Formula & System & Theory & Remark & Mean energy of the Ce f level in the conduction band (above the valence band edge) [eV] & Bottom of the Ce f level in the conduction band (above the valence band edge) [eV] & Top of the Ce f level in the conduction band (above the valence band edge) [eV] & Filling of the Ce f level in the conduction band [%] & Share on Ce of the Ce f level in the conduction band [%] \\
\hline
cubic SrTiO3 (Pm-3m) with Ce on 12.5% of the Ti sites (2.1×10²¹ cm⁻³) & periodic array of neutral dopants, at the undoped r2SCAN lattice, no spin-orbit coupling & LAK on r2SCAN geometries & not checked against measurements; forms that distort the whole host were lower & 4.07 & 3.44 & 5.02 & 0.0 & 62 \\